Formula	Symmetry	Case	Functional	Remark	Result
rhombohedral NaZr2AsTe2	R-3m	-	r2SCAN+SOC	doubtful: it includes the strain energy of another functional's geometry	E_form -1.24 eV atom⁻¹
beta-AgGaO2	-	Zn-on-Ga substitution, on 1 of 8 sublattice sites	r2SCAN+D3(BJ)-ATM	-	total magnetic moment per cell 1 μB; largest on-site spin moment 0.140 μB
TaVGe	P-62m	-	DFT-LDA	doubtful: it includes the strain energy of another functional's geometry	E_form -0.36 eV atom⁻¹
hexagonal Sr2PdCuAs2	P-6m2	(11-20)-oriented surface, 8.4 Å thick film	r²SCAN	-	near-Fermi-level density of states (DOS, window half-width ≈ 0.2 eV) 0.489 states/eV per atom